Q: What does HSE06 give for a neutral Ti vacancy defect (Vac_Ti) (next to 6 N) in Ti3CN2 (P4/nmm) (48-site supercell)?
A: The density of states N(E) averaged over approximately E_F ± 0.4 eV is 0.227 states/eV per atom.

Task: estimate the LDA result for Hf substituting for Sr (9-fold site) in Sr2Ir2InSi (P4mm) (1 in 8).
Answer: density of states N(E) averaged over approximately E_F ± 0.4 eV 0.523 states/eV per atom

Q: What does HSE06 give for V substituting for Ti in epsilon-Ti2N (P42/mnm) (12.5% V)?
A: The density of states N(E) averaged over approximately E_F ± 0.4 eV is 0.353 states/eV per atom.

Task: estimate the HSE06 result for a Ni atom occupying an Al lattice site (Ni_Al) in θ-Al2Cu (I4/mcm) (6.25% Ni-doped).
Answer: density of states N(E) averaged over approximately E_F ± 0.4 eV 0.277 states/eV per atom

Q: What does AM05 give for ZrIrNi (P21/m)?
A: The density of states N(E) averaged over approximately E_F ± 0.4 eV is 0.786 states/eV per atom.

Q: What does HSE06 give for a neutral Mg vacancy (next to 2 Ga and 10 Mg) in Mg14GaSn (P-6m2) (32-atom cell)?
A: The density of states N(E) averaged over approximately E_F ± 0.4 eV is 0.365 states/eV per atom.

Q: What does PBEsol give for Ni3Cu2Al (P-3m1)?
A: The density of states N(E) averaged over approximately E_F ± 0.4 eV is 0.920 states/eV per atom, the polycrystalline shear modulus in the Voigt-Reuss-Hill approximation is 81.07 GPa, the aggregate Young's modulus Y (VRH) is 213.1 GPa, the elastic modulus C11 is 333.7 GPa, the elastic modulus C12 is 136.1 GPa and the elastic modulus C13 is 106.9 GPa.

Q: What does PBEsol give for a neutral Ag vacancy defect (Vac_Ag) (site 1 of 2) in FeAg2ZnO4 (P2/m) (32-site supercell)?
A: The density of states N(E) averaged over approximately E_F ± 0.4 eV is 0.364 states/eV per atom, the spin polarization near E_F is -60.54 %, the total spin magnetic moment of the cell is 8.82 Bohr magnetons and the max. atomic spin moment m_s is 1.724 Bohr magnetons.

Task: estimate the PBEsol result for Cs2IrCl4Br2 (I4/mmm).
Answer: density of states N(E) averaged over approximately E_F ± 0.4 eV 0.662 states/eV per atom, spin polarization near E_F -29.64 % and max. atomic spin moment m_s 0.580 Bohr magnetons

Task: estimate the WC result for an Os atom occupying a Ru lattice site (Os_Ru) in MgRu2Ge2 (I4/mmm) (site fraction 1/10).
Answer: density of states N(E) averaged over approximately E_F ± 0.4 eV 0.379 states/eV per atom

Q: What does WC give for a neutral N vacancy (next to 4 W) in Ta2W3MoN6 (P3m1) (48-atom cell)?
A: The density of states N(E) averaged over approximately E_F ± 0.4 eV is 0.573 states/eV per atom.

Q: What does PBEsol give for substitutional Nb (Nb_Sn) in α-tin (Fd-3m) (3.12% Nb-doped)?
A: The density of states N(E) averaged over approximately E_F ± 0.4 eV is 0.263 states/eV per atom.

Task: estimate the mBEEF result for a neutral Nb vacancy defect (Vac_Nb) (site 4 of 4) in TiNb4TaC6 (P1) (36-site supercell).
Answer: density of states N(E) averaged over approximately E_F ± 0.4 eV 0.290 states/eV per atom

Q: What does PBEsol give for an Al atom occupying a Ni lattice site (Al_Ni) in NiTeO (P4/nmm) (site fraction 1/8)?
A: The density of states N(E) averaged over approximately E_F ± 0.4 eV is 0.573 states/eV per atom, the spin polarization near E_F is -7.37 % and the max. atomic spin moment m_s is 0.981 Bohr magnetons.

Q: What does BEEF-vdW give for Pb substituting for Ga in Au3Ag3Ga (P63/m) (1 in 4)?
A: The density of states N(E) averaged over approximately E_F ± 0.4 eV is 0.297 states/eV per atom.

Task: estimate the HSE06 result for ordered Y2Fe2In0.5Ga0.5 (C2/m).
Answer: density of states N(E) averaged over approximately E_F ± 0.4 eV 0.508 states/eV per atom, polycrystalline shear modulus in the Voigt-Reuss-Hill approximation 36.40 GPa, aggregate Young's modulus Y (VRH) 95.67 GPa, frequency of the highest optical mode at Γ in the computed cell 350.8 cm⁻¹, mixing energy relative to Y2Fe2In and Y2Fe2Ga in the Cmmm structure 8.220 meV atom⁻¹ and isotropic Poisson ratio (VRH) 0.314